Simulation summary

[TPSSh] NaSrHfNbO6 (P4_2/mmc, tetragonal): calculated VBM–CBM gap = 3.40 eV
[AM05] TcPt3O6 (Cmmm, orthorhombic) (remark: doubtful: the result may owe much to the strain of another method's geometry): D(E) averaged from about 0.2 eV below to about 0.2 eV above EF = 0.426 states/eV per atom
[DFT (r2SCAN)] La4CoPdSn8 (Cm, monoclinic): density ρ = 7.383 g cm⁻³, average nearest-neighbor distance = 2.828 Å, lattice parameter a = 9.173 Å, lattice constant b = 9.111 Å, lattice parameter c = 9.278 Å, cell angle beta (conventional cell) = 104.3 deg
[SG4] TiSi (P4/mmm, tetragonal): D(E) averaged from about 0.2 eV below to about 0.2 eV above EF = 0.544 states/eV per atom
[r2SCAN+rVV10] Cr2AuSe4 (Fd-3m, cubic): formation energy per atom = -0.60 eV/atom
[DFT (PBEsol)] NaMg2InSe4 (I-42m): V/N = 28.1 A^3/atom
[TM] Y3PbC (Pm-3m, cubic): V/N = 23.3 A^3/atom
[PBEsol+DMFT] VTi5Al2 (R-3m): largest screened d-shell local moment in the paramagnetic phase = 1.008 μ_B, largest unscreened (instantaneous) d-shell local moment = 2.045 μ_B